Computed values

| formula | symmetry | system | method | remark | result |
|---|---|---|---|---|---|
| RuIrNi₂Al₄ | R3̄m | - | PBEsol | without LO-TO splitting | ω_max(Γ) 346 cm⁻¹ |
| Li₃BaNb₄O₁₂ | Im3̄ | neutral V_Li defect, simulation box of 40 atoms | PBEsol | - | DOS within ~0.4 eV of E_F 0.114 states/eV per atom |
| PdAu₂Zn₂ | R3̄m | neutral V_Pd defect, vs. pure elements, 35 atoms/cell | PBEsol | - | defect formation energy 1.2 eV |
| Mn₃CoSe₄ | P4̄3m | - | r2SCAN | not the ground state | DOS within ~0.4 eV of E_F 0.832 states/eV per atom; spin polarisation near the Fermi level -15.71 %; largest local magnetic moment (spin contribution) 4.035 Bohr magnetons |
| LaY₃S₆ (010) | P2₁/m | 7.9 Å thick film | r2SCAN | - | surface energy γ 0.9 J m⁻² |
| MgAgZn₂ | I4/mmm | Au_Zn defect, site fraction 1/16 | HSE12 | - | DOS within ~0.4 eV of E_F 0.230 states/eV per atom |
| Sc₆Zn₅Sn (010) | Cmmm | 7.1 Å thick film | HSEsol | doubtful: it includes the strain energy of another functional's geometry | surface energy γ 1.6 J m⁻² |
| rubidium difluoroiodate (100) | Pca2₁ | 8.4 Å thick film | HSE06 | - | E_vac − E_VBM 7.2 eV |
| MnP-type platinum monosilicide | - | Rh_Pt defect, 25% Rh-doped | r2SCAN | - | DOS within ~0.4 eV of E_F 0.218 states/eV per atom |
| LaAgOSe | P4/nmm | - | vdW-DF2 | - | mean atomic volume 22 Å³ per atom |
| LaPd₂Al₂ | P4/nmm | - | r²SCAN+D3(BJ)-ATM | - | DOS within ~0.4 eV of E_F 0.665 states/eV per atom |
| In₃GaS₄Te₂ | Cm | neutral V_In defect (site 3 of 3), vs. pure elements, 30 atoms/cell | r2SCAN | doubtful: a missing or small moment may come from starting with too little spin, or none | defect formation energy 2.5 eV |
| B2 TiCo | Pm3̄m | - | PBEsol | - | DOS within ~0.4 eV of E_F 1.133 states/eV per atom; spin polarisation near the Fermi level 11.89 %; largest local magnetic moment (spin contribution) 0.768 Bohr magnetons |
| BaV2CoO8 | P-3 | (11-20) surface, 7.7 Å film | SevenNet-l3i5 (machine-learned potential) | - | surface energy γ 0.4 J m⁻² |
| yttrium selenide fluoride (112̄0) | P6₃/mmc | 9.9 Å thick film | LDA | - | E_vac − E_VBM 6.7 eV |
| Sr₄RhAu | P4/mmm | - | PET-OMat-S (machine-learned potential) | - | mean atomic volume 35 Å³ per atom |
| Y2ScAg | P4/mmm | Ta substituting for Sc, 1 in 8 | MS-PBEl | doubtful: it includes the strain energy of another functional's geometry | substitution energy 0.9 eV |
| SrAgCuGe₂ | F222 | - | HSE06 | - | calculated E_g 0.0 eV |
| thortveitite (scandium pyrosilicate) | - | Pd_Sc defect, 16.7% Pd-doped | optB88-vdW | - | net spin magnetization integrated over the cell 1 Bohr magnetons; largest local magnetic moment (spin contribution) 0.586 Bohr magnetons |
| TaNO | C2/m | Bi_Ta defect (next to 4 N and 2 O), site fraction 1/16 | r²SCAN+rVV10 | - | substitution energy 7.6 eV |
| RaCd2As2 | P-3m1 | - | HSE06 | - | calculated maximum bandgap in the neighbourhood of the Fermi energy 0.679 eV; calculated ε(lowest unoccupied) − ε(highest occupied) 0.679 eV |
| ZrSnS₄ | Pmc2₁ | 2D sheet, number of layers: 2 | r²SCAN+D3(BJ) | - | CBM depth below vacuum 6.3 eV |
| Ir2CuZn | P4mm | neutral Zn-on-Ir antisite (next to 8 Ir and 4 Zn), 32-atom cell, from the pure elements | r2SCAN | - | defect formation energy 0.0 eV |
| Y2Te3 | Fddd | (001) surface, 6.4 Å film | PBEsol | - | calculated E_g 0.9 eV |